compound, symmetry, case, method, result, experiment
SnSi3, Cmmm, -, r2SCAN meta-GGA, energy of formation 0.1 eV/atom, -
CaMg5Zn3P6, P31m, -, r2SCAN meta-GGA, energy of formation -0.7 eV/atom, -
Ba3ZrO5, "P-4n2, #118", -, r2SCAN meta-GGA, net moment 0.0 μB/atom, -
Nb5O7, P4/mmm, -, r2SCAN meta-GGA, volume 12 Å³/atom, -
Fe2O3, "P1, #1", -, r²SCAN+U, net moment 0.9 μB/atom, "Fe2O3 (γ, defect spinel, Fd-3m): saturation moment per atom 0.472 μB (4.2 K)"
TiNbNi2, "Pm, #6", nonmagnetic calculation, r2SCAN meta-GGA, energy of formation -0.3 eV/atom, -
RhBi3, "Im-3, #204", -, r²SCAN+rVV10, density 10.77 g/cm³; cohesive energy 3.54 eV/atom; states at Fermi level 0.064 per eV per atom, "RhBi3 (β): density 10.7 g/cm³ (metastable phase, pycnometric)"
Cd5Te4Se, P3m1, -, r²SCAN+rVV10, density 5.74 g/cm³; energy above competing phases 14 meV/atom; cohesive energy 2.48 eV/atom, -
MgBe6C2N2, "R-3m, #166", -, r2SCAN meta-GGA, density 2.76 g/cm³; energy above competing phases 10 meV/atom; cohesive energy 5.18 eV/atom, -
La2FeMoO6, "P21/c, #14", -, HSE06 hybrid DFT, largest atomic moment 4.05 μB; magnetisation 0.73 T, -
W2RhZn, P4/nmm, -, r2SCAN meta-GGA, volume 15 Å³/atom, -
Li2HgSnTe4, "Pmn21, #31", -, r²SCAN+rVV10, density 5.37 g/cm³; energy above competing phases 6 meV/atom; cohesive energy 2.71 eV/atom, -